DFT results

DFT-PBEsol gives In3Al3PAs5 (space group P3m1) an E_form of -0.30 eV per atom.

r2SCAN+D3(BJ) predicts that InGa2SbAs2 (space group #44) (remark: doubtful: it includes the strain energy of another functional's geometry) has an E_form of -0.30 eV per atom.

DFT-PBEsol gives Cs2TeO4 (space group #121) (remark: without LO-TO splitting) a maximum zone-center phonon frequency (no LO-TO splitting) of 768 cm⁻¹.

r2SCAN+SOC predicts that Ti2NP (space group R3m) has a V/N of 12.1 Å³/atom.